Calculated properties

With r2SCAN + one-dimensional multiphonon theory with HSE06 coupling, we obtain for substitutional In on the Hf site (In_Hf) in monoclinic hafnium(IV) oxide (P21/c) (total spin moment of 1 μB in the 0 charge state and 0 μB in the -1 charge state) (remark: the same atoms are lower as another defect; depends on the cell's size; the host also self-traps holes; from an extrapolated curve; near or past the s-wave limit, so it only shows fast capture; such values missed their lab check badly, and real capture can be far faster) a direct multiphonon capture cross-section at 300 K (hole capture at charge -1) of 3.1e-14 cm².